compound	space group	case	functional	⟨d(C–O)⟩ over 2 O neighbors of the defect C [Å]
monoclinic hafnium(IV) oxide	-	C-Ca pair (C_O–Ca_Hf), charge +2, at a 3-fold site of O, C1 symmetry	PBEsol at r²SCAN's lattice	1.317
monoclinic ZrO2	P21/c	interstitial C, charge +2, C1 symmetry	PBEsol at r²SCAN's lattice	1.321